First-principles data

When a sheet of SnBeS2 in Cm (1 layer) is calculated with HSE06@PBE (remark: doubtful), the VBM depth below vacuum is 6.29 eV. We ran PBE0@PBE on the (100) surface plane of GaAl4P3As2 in Imm2, No. 44 (7.9 Å thick) and found that its VBM depth below vacuum is 6.31 eV.